Computed values

near-interface W_Ga plus H in an a-Al$_{2}$O$_{3}$/a-InGaZnO$_{4}$ stack, a-InGaZnO$_{4}$ side of interface 1, d = 0.5 Å by HISS (remark: one site in one model; shallow levels aren't counted; the passivant doesn't stay bonded at the defect; includes a wider rearrangement of the stack) -> stable charge across the gap of amorphous InGaZnO4 4 e
amorphous Ta$_{2}$O$_{5}$ with 4.7×10¹⁴ OH/cm², reaction O-H* + Ti(OiPr)4 → O-Ti(OiPr)3* + iPrOH (first ligand exchange), cell cross-section 1.27 nm² parallel to the surface by r2SCAN+rVV10 (remark: not checked against measurements; one patch of a glass that a learned potential made) -> adsorption energy before reaction (negative if bound) -2.32 eV, reaction energy (from the separated reactants to the separated products) -1.08 eV, reaction energy (from the separated reactants to the separated products, at the best site found) -1.66 eV, reaction energy (from the separated reactants to the adsorbed products, before desorption) -2.05 eV, desorption energy of the gaseous product 0.98 eV